| Compound | Symmetry | System | Functional | Remark | Result |
|---|---|---|---|---|---|
| Cr2VScO6 | R3 | - | MACE-MPA-0 (machine-learned potential) | not the ground state; without LO-TO splitting | highest Γ-point phonon frequency 664 cm⁻¹ |
| PtOsBaO6 | P-31c | - | MACE-MPA-0 (machine-learned potential) | - | G_VRH 32.72 GPa; VRH Young's modulus 87.81 GPa; C11 161.5 GPa; C12 85.39 GPa; C13 60.95 GPa; C33 116.5 GPa |
| Zn2BeMgSe4 | Aem2 | - | DFT (PBEsol) | - | mean atomic volume 21.8 Å³/atom |
| Ti2Pb3O5F4 | I4/mmm | at 4 GPa | DFT (r2SCAN) | - | mean atomic volume 12.5 Å³/atom |